r2SCAN+rVV10 predicts that monoclinic arsenic(III) sulfide (C2/m) (on the lattice of As2Se3) (remark: without LO-TO splitting) has a highest optical phonon frequency at Γ of 346 cm⁻¹.